[DFT (PBEsol)] ZnHgSSe (R3m), -1% uniaxial strain along [11-20]: calculated band gap = 0.1 eV